Calculated properties

Calculations on an O atom (bonded to 2 In, 1 Ga and 1 Zn; 2.37 Å from the defect) at an O vacancy holding one H (charge -1; as H on metal; the missing O was bonded to 1 In, 2 Ga and 1 Zn; nearest metals Ga at 2.0 Å, Zn at 2.0 Å, Ga at 2.2 Å, In at 2.4 Å and Zn at 3.3 Å) in amorphous InGaZnO4 (a-InGaZnO4) with r2SCAN meta-GGA (remark: such values missed their lab check; a learned potential made the glass; it may ionize in a larger cell; metals trap two of the electrons, and in HSE06 such forms are almost never as stable as charge +1) yield an oxygen-17 quadrupolar coupling C_Q of -4.93 MHz and an asymmetry parameter of the nuclear quadrupole interaction of 0.42. With LAK on r2SCAN geometries, we obtain for an O atom (bonded to 1 In and 2 Ga at 1.81 to 2.13 Å) in amorphous In-Ga-Zn oxide (In:Ga:Zn = 1:1:2) (defect-free, quenched sample 2) (remark: such values missed their lab check; a learned potential made the glass) an oxygen-17 quadrupolar coupling C_Q of 5.76 MHz. With r2SCAN meta-GGA, we obtain for an O atom (bonded to 4 In; 3.06 Å from the defect) at an O vacancy (charge +2; the missing O was bonded to 1 In and 2 Ga; nearest metals Ga at 2.0 Å, In at 2.1 Å, Ga at 2.3 Å, Zn at 2.7 Å and In at 3.4 Å) in amorphous In-Ga-Zn oxide (In:Ga:Zn = 3:1:1) (remark: such values missed their lab check; a learned potential made the glass) an oxygen-17 quadrupolar coupling C_Q of 1.80 MHz and an asymmetry parameter of the nuclear quadrupole interaction of 0.65. Calculations on an O atom (bonded to 1 Ga and 2 Zn; to 1 Ga and 3 Zn without the defect; 3.00 Å from the defect) at an O vacancy holding one H (charge +1; as H on metal; the missing O was bonded to 1 Ga and 2 Zn; nearest metals Zn at 1.9 Å, Ga at 1.9 Å, Zn at 2.3 Å, Zn at 3.5 Å and In at 3.6 Å) in amorphous phase of In-Ga-Zn-O with 1:1:4 cation stoichiometry with LAK on r2SCAN geometries (remark: such values missed their lab check; a learned potential made the glass) yield an oxygen-17 quadrupolar coupling C_Q of 2.33 MHz. With r2SCAN meta-GGA, we obtain for an O atom (bonded to 2 Ga and 1 Zn; 2.83 Å from the defect) at interstitial H (charge -1; as H on metal; nearest metals Ga at 1.6 Å, Zn at 1.7 Å, Ga at 2.5 Å, Ga at 3.0 Å and In at 3.0 Å) in amorphous In-Ga-Zn oxide (In:Ga:Zn = 2:3:1) (remark: such values missed their lab check; a learned potential made the glass; usually not the lowest form at this charge; includes a lasting rearrangement of the glass) an oxygen-17 quadrupolar coupling C_Q of 6.24 MHz and an asymmetry parameter of the nuclear quadrupole interaction of 0.30. Calculations on an O atom (bonded to 1 In and 3 Zn at 1.92 to 2.35 Å) in a-InZnO (In:Zn = 1:1) (defect-free, quenched sample 2) with LAK on r2SCAN geometries (remark: such values missed their lab check; a learned potential made the glass) yield an oxygen-17 quadrupolar coupling C_Q of 3.66 MHz. Calculations on an O atom (bonded to 4 In at 2.10 to 2.55 Å) in amorphous phase of In-Ga-Zn-O with 3:1:2 cation stoichiometry (defect-free, quenched sample 4) with r2SCAN meta-GGA (remark: such values missed their lab check; a learned potential made the glass) yield an oxygen-17 quadrupolar coupling C_Q of 3.10 MHz and an asymmetry parameter of the nuclear quadrupole interaction of 0.15. With LAK on r2SCAN geometries, we obtain for an O atom (bonded to 2 In and 2 Zn at 2.01 to 2.23 Å) (the higher in coupling of 2 such) in amorphous phase of In-Ga-Zn-O with 2:1:3 cation stoichiometry (defect-free, quenched sample 2) (remark: such values missed their lab check; a learned potential made the glass) an oxygen-17 quadrupolar coupling C_Q of 3.22 MHz.